First-principles data

Task: estimate the RPBE on r2SCAN geometries result for Mo diffusing by the vacancy mechanism in ScAl (Pm3̄m) (initial configuration Mo on Sc site plus V(Sc), ground-state pair has Mo shifted to the Al site) (remark: the same calculation in r2SCAN missed its lab check; the whole cell distorts, so it may depend on the cell's size).
Answer: extrinsic diffusion activation energy (fixed vacancy concentration) 1.17 eV

Task: estimate the PBE0-D3(BJ)//ωB97X-D3(BJ) result for the gas-phase dissociative ionization e⁻ + PMe2(NEtMe) → PMe(NEtMe)⁺ + CH3 + 2 e⁻ (remark: not checked against measurements).
Answer: thermochemical onset at 0 K 9.06 eV

Q: What does optB88-vdW//rev-vdW-DF2 give for MoO₂Cl₂* on Si-terminated tetragonal MoSi₂(112) with I* preadsorbed at 5.6 nm⁻² (surface cell area 1.24 nm²) (remark: the same calculation in rev-vdW-DF2 missed its lab check on clean surfaces; the surface itself rearranges; the layer rearranges into a higher form than its reference, and a lower one may exist; the search may have missed a lower arrangement of the layer)?
A: The surface binding energy of the adsorbate, E_b (negative if bound) is -1.65 eV.

Task: estimate the transition-state theory on r2SCAN+rVV10 result for an individual Cu atom on the (100) surface of Nb (remark: this method missed its lab check on barriers; the prefactor is assumed, and may be tenfold off).
Answer: k_ex per path, adatom ↔ surface atom (T = 25 °C) 2.3e-05 s⁻¹, k_ex per path, adatom ↔ surface atom (T = 100 °C) 0.063 s⁻¹, k_ex per path, adatom ↔ surface atom (T = 250 °C) 520 s⁻¹ and k_ex per path, adatom ↔ surface atom (T = 400 °C) 77000 s⁻¹

Q: What does HSE06 + transition-state theory with a kT/h prefactor give for V_O defect in the interface region of a-HfO₂ on a-SiO₂ (2.9 Å into the amorphous HfO2 from interface 2, total charge +1, reaction: H in the O vacancy → the vacancy + H on a nearby anion) (remark: one path at one site in one model; not checked against measurements)?
A: The log10 of the zero-point-energy-corrected forward reaction frequency in Hz (s⁻¹) at 125 °C is -28.5 and the log10 of the zero-point-energy-corrected forward reaction frequency in Hz (s⁻¹) at 400 °C is -11.3.

Q: What does LAK on r2SCAN geometries give for an In atom (bonded to 6 O at 2.10 to 2.34 Å) in non-crystalline In–Ga–Zn oxide with [In]:[Ga]:[Zn] = 10:1:1 (quenched sample no. 7, free of defects) (remark: such values missed their lab check, which had only other elements; a learned potential made the glass)?
A: The C_Q(¹¹⁵In) is 126 MHz.

Q: What does B3LYP-D4/C-PCM give for the transition state in the aqueous cleavage of the Ge-H bond of GeH2(SiH3)-H (a cluster model of SiGe) by water (helped by NH3) (3 further explicit waters, etchant at 1 mol/L, direct path with no adduct; at this point: Ge-O forms, Ge-H breaks and 2 H transfers)?
A: The germanium–hydrogen separation along the bond to the leaving group is 2.184 Å, the imaginary frequency magnitude is 1126 cm^-1, the incipient Ge–O bond length is 1.913 Å and the entering group–reaction centre–leaving group angle is 174 deg.

Q: What does HSE06//r2SCAN+rVV10 give for the reaction HCl(g) → HCl(surface, split or whole) on β-Si₃N₄(101̄0) bearing 4.5 NH₂ and 4.5 NH per nm², following the adsorption of 0.8 HCl per nm² (1.32 nm² surface cell) (remark: not checked against measurements)?
A: The integral reaction energy at this coverage, averaged from zero coverage is -1.28 eV.

Q: What does r2SCAN with semicore states give for an O atom (bonded to 2 Ga and 1 Zn at 1.84 to 1.95 Å) (the lower in coupling of 2 such) in non-crystalline In–Ga–Zn oxide with [In]:[Ga]:[Zn] = 1:3:6 (quenched sample no. 8, free of defects) (remark: such values missed their lab check; a learned potential made the glass)?
A: The C_Q (e²qQ/h) of ¹⁷O is 4.06 MHz.

Task: estimate the rev-vdW-DF2 result for the Mo_6 cluster on a 1T-SnS₂ monolayer (lowest-energy geometry found, no chemical reaction with the support) (remark: the same calculation in r2SCAN+rVV10 missed its lab check; rests on an intact structure that is metastable against reacting with the surface; the program warned about an electronic state; a cluster reacted with the surface in this method; the flat form isn't level).
Answer: binding energy per atom relative to isolated adatoms (positive = bound) -0.58 eV

Task: estimate the r2SCAN+rVV10 result for tetragonal P42/nmc Hf₀.₅Zr₀.₅O₂ with Zn and W substituting 6.25% and 6.25% of the cations, respectively (no applied stress, one SQS realization with cell contents Hf₁₄Zr₁₄Zn₂W₂O₆₄).
Answer: effective coordination number (ECN) of W 5.4, mean bond length around W 1.910 Å, effective coordination number (ECN) of O 3.0 and mean bond length around O 2.098 Å

Task: estimate the r2SCAN+rVV10//rev-vdW-DF2 result for SiBrCH3 adsorbed on Si-terminated Mo5Si3(110) (remark: the same calculation in rev-vdW-DF2 missed its lab check).
Answer: ΔE_f [CH₄(g)/SiH₄(g)/HBr(g)/H₂(g) reference] -1.74 eV

Task: estimate the ωB97M-V//r2SCAN+rVV10 result for the reaction NH3 → NH2* + H* (dissociative adsorption) on clean (100) surface of MgO (1.41 nm² surface cell) (remark: not checked against measurements).
Answer: pre-reaction adsorption energy, negative when bound -0.64 eV

Q: What does r²SCAN give for an O atom (bonded to 1 In and 2 Ga; 3.28 Å from the defect) at an O vacancy holding two H (charge 0; as two H on metals; the missing O was bonded to 3 Ga; nearest metals Ga at 1.9 Å, Ga at 2.3 Å, Ga at 2.7 Å, Ga at 3.0 Å and Ga at 3.3 Å) in amorphous In-Ga oxide (In:Ga = 1:2) (remark: not checked against measurements; a learned potential made the glass; includes a lasting rearrangement of the glass; with the core hole its sign may differ)?
A: The initial-state O 1s binding energy relative to the average for oxygen in the defect-free film is -0.47 eV and the initial-state contribution to the O 1s binding energy shift, referenced to the same atom with no defect present is -0.14 eV.

Q: What does DD-PBE0 on HSE06 geometries give for Ca on Y's site next to N on O's site in cubic Y2O3 (Ia-3) (charge +1, spin 1/2, on the Y site with 6 O at a mean 2.28 Å, about C1 symmetry, nucleus: N with 1 O at 1.39 Å, 1 Ca at 2.36 Å and 2 Y at 2.45 to 2.61 Å, part of the defect and with the most spin)?
A: The ¹⁴N Fermi contact hyperfine constant is 23.9 MHz, the dipolar hyperfine coupling T of ¹⁴N (A∥ = A_iso + 2T) is 35.2 MHz, the e²Qq/h (¹⁴N) is -7.60 MHz and the net spin within the atom's Voronoi cell is 0.718 electrons.

Q: What does r²SCAN give for N trapped at a vacancy of Al in Ni2Al3 (P-3m1) (the lowest of the inequivalent Al sites) (remark: not checked against measurements; the lowest interstitial has a host atom off its site, which may take a high barrier to reach; in the undisturbed crystal it would dissolve less, bind to vacancies more strongly and perhaps move faster; includes the vacancy's move to another kind of site)?
A: The log10 of the vacancy-to-host-atom ratio at which half of the nitrogen is trapped at 100 °C is -11.9, the log10 of the vacancy-to-host-atom ratio at which half of the nitrogen is trapped at 400 °C is -6.4 and the log10 of the vacancy-to-host-atom ratio at which half of the nitrogen is trapped at 800 °C is -3.9.

Task: estimate the binary-encounter-Bethe (BEB) theory on G0W0 levels//ωB97X-D3(BJ) result for gaseous AlMe(OMe)2 (name: dimethoxo(methyl)aluminium) (remark: not checked against measurements).
Answer: Maxwellian EII rate coefficient at kT_e = 2 eV 2.7e-16 m³/s, Maxwellian EII rate coefficient at kT_e = 3 eV 2.5e-15 m³/s, Maxwellian EII rate coefficient at kT_e = 5 eV 1.8e-14 m³/s and Maxwellian EII rate coefficient at kT_e = 10 eV 1e-13 m³/s

Task: estimate the r²SCAN result for S on C's site next to a vacancy of C in 4H-SiC (P63mc) (in its lowest form at each charge) (remark: not checked against measurements).
Answer: ε(2+/+) − E_v 1.14 eV, dε(+2/+1)/dP, referenced to the VBM -3 meV/GPa and d(E_C − E_T)/dp, +2/+1 level 6 meV/GPa

Task: estimate the DD-r2SCAN result for Si on Hf's site next to W on Hf's site in monoclinic HfO2 (P21/c) (net spin 1 μB at charge +1 and 2 μB at charge 0, in a metastable form at charge +1) (remark: the carrier changes its orbital on the way; the host also self-traps holes; from an extrapolated curve; such barriers missed their lab check, and real ones can be far lower).
Answer: classical hole-capture energy barrier from the crossing of the configuration-coordinate curves, initial charge 0 1.87 eV

Task: estimate the r²SCAN result for a Ga atom (bonded to 5 O; 3.17 Å from the defect) at an O vacancy (charge +2; the missing O was bonded to 1 In and 2 Ga; nearest metals Ga at 1.7 Å, Ga at 1.8 Å, In at 2.1 Å, Ga at 2.9 Å and Ga at 3.2 Å) in amorphous indium-gallium oxide (1:1 In:Ga) (remark: such values missed their lab check; a learned potential made the glass; includes a lasting rearrangement of the glass; the sign means little, as η is near 1).
Answer: gallium-71 quadrupolar coupling C_Q -12.4 MHz and η (EFG) 0.96

Task: estimate the B3LYP-D4/C-PCM result for the second intermediate in the aqueous cleavage of the Ti-O bond of Ti(OH)3-OSi(OH)3 (a cluster model of a silicate of Ti) by HF (3 further explicit waters, etchant at 1 mol/L, a path on which the metal first binds the new group; at this point: with the bond whole and a new group other than water on the metal).
Answer: titanium–oxygen separation along the bond to the leaving group 2.541 Å and angle between the newly bound group and the leaving group at the reaction center 83 deg

Q: What does HSE06 give for Si dangling bond back-bonded to two Si and one O near the HfSiO₄/Si(001) interface (0.7 Å into the Si from interface 1, the upper (001) face of Si against HfSiO4, total charge 0, reaction: Si• + H2O → Si-OH + H) (remark: one path at one site in one model; the released atom ends up bonded, not free; more than one step, with one saddle converged; not checked against measurements)?
A: The activation energy for the reverse reaction, E_a,r is 0.97 eV.

Task: estimate the r2SCAN on HSE06 geometries result for substitutional Sr on the La site next to H at an interstitial site in hexagonal lanthanum oxide (P3̄m1) (charge -1, spin 1/2, about Cs symmetry, nucleus: La with 7 O at 2.32 to 2.77 Å, 4.78 Å from the atom with the most spin, mean of 2 alike) (remark: this charge is never the stable one).
Answer: net spin within the atom's Voronoi cell 0.005 electrons

Task: estimate the r2SCAN ΔSCF on r2SCAN+rVV10 geometries result for a C atom (bonded to 3 H and C; one of 4 alike) of intact adsorbed Si(OEt)4 on amorphous Al₂O₃ with a surface OH density of 7.2 nm⁻² (surface coverage 0.45 nm⁻²) (remark: its lab check passed, but had no case like this; one small patch, and a learned potential made the glass; the surface is metastable, as it has a lower form).
Answer: C 1s BE (vs. E_vac of the adsorbate-free surface, one-point calibration to experiment) 290.51 eV

Task: estimate the PBEsol on r2SCAN geometries result for an extra Au atom in amorphous Si2N2O (charge +1, Fermi level at mid-gap, mean over cells' lowest sites) (remark: not checked against measurements; a learned potential made the glass).
Answer: incorporation energy with respect to bulk Au 2.53 eV and solution energy relative to an isolated Au atom -1.20 eV

Task: estimate the rev-vdW-DF2//r2SCAN+rVV10 result for SiMe3(NMe2) adsorbed on α-cristobalite SiO2(101) with 4.9 Cl per nm² (undissociated, 0.61 molecules/nm²) (remark: not checked against measurements).
Answer: adsorption energy, negative when adsorption is favourable -0.38 eV

Task: estimate the binary-encounter-Bethe (BEB) theory on G0W0 levels//ωB97X-D3(BJ) result for gaseous Zn(OEt) (name: ethoxozinc) (remark: not checked against measurements).
Answer: 10 eV total electron ionisation (EI) cross-section 0.218 Å², 12 eV total electron ionisation (EI) cross-section 0.782 Å², 15 eV total electron ionisation (EI) cross-section 1.84 Å², 20 eV total electron ionisation (EI) cross-section 3.99 Å², 30 eV total electron ionisation (EI) cross-section 7.22 Å² and 50 eV total electron ionisation (EI) cross-section 10.1 Å²

Task: estimate the TASK result for W on Ga's site near the interface of amorphous Al2O3 on amorphous InGa3Zn2O8 (0.6 Å into the amorphous InGa3Zn2O8 from interface 1, at a site bonded to 4 O) (remark: one site in one model; one charge is only metastable; the glass itself may hold the carrier; includes a wider rearrangement of the stack; a lower state of another sort isn't counted; not converged with the cell's size).
Answer: E_t − E_v (+3/+2), a-InGa₃Zn₂O₈ 2.73 eV

Task: estimate the HSE06 result for N on O's site next to N on O's site in monoclinic ZrO2 (P21/c) (charge -1, spin 1/2, on the O site with 4 Zr at a mean 2.21 Å and the O site with 4 Zr at a mean 2.21 Å, about Ci symmetry, nucleus: Zr with 5 O at 2.07 to 2.30 Å and 2 N at 2.12 to 2.26 Å, 2.12 Å from the atom with the most spin, mean of 2 alike) (remark: this charge is never the stable one; the sign means little, as η is near 1).
Answer: quadrupole interaction constant eQV_zz/h for zirconium-91 31.0 MHz and quadrupole asymmetry parameter 0.95

Task: estimate the r2SCAN+rVV10 result for HfO₂:Y,Mo (6.25 and 3.12 cat%, respectively) in the monoclinic P21/c phase (no applied stress, one SQS realization with cell contents Hf₂₉Y₂MoO₆₄).
Answer: calculated density 9.742 g cm⁻³ and effective polar phonon frequency 338 cm^-1

Q: What does binary-encounter-Bethe (BEB) theory on G0W0 levels//ωB97X-D3(BJ) give for gaseous AsH2(OSiMe3) (name: (trimethylsiloxy)arsine) (remark: not checked against measurements)?
A: The electron energy at the ionization cross section maximum is 70 eV.

Task: estimate the r²SCAN result for N at an interstitial site in cassiterite (tin dioxide) (at the global minimum of its migration energy profile) (remark: not checked against measurements).
Answer: Ω_rel for q = +3 with E_F at the valence-band maximum 10.4 Å3 and relaxation volume (charge state +3, electron reservoir at the CBM) 36.1 Å3